First-principles data

| crystal | case | method | remark | binding energy offset of the zirconium 3d5/2 photoemission peak from the substrate's own peak [eV] |
|---|---|---|---|---|
| hydroxylated m-ZrO2(-111) slab with 4.5 bridge-bonded OH per nm² of surface | surface Zr atom (bonded to 6 O, and to Br of the adsorbate; 1.5 Å below the adsorbate-free surface's top heavy atom; one of 2 alike) beside intact adsorbed HfBr4, at a coverage of 0.75/nm² | PBEsol ΔSCF on r2SCAN+rVV10 geometries | its lab check passed, but had no case like this; a bond of the surface opens; less sure for a transition metal in a compound | 0.10 |